## O$_{2}$Si (I4$_{1}$/amd)
DFT (r2SCAN) results
relative energy E$_{rel}$ (reference: P3221 structure): 213.4 meV per atom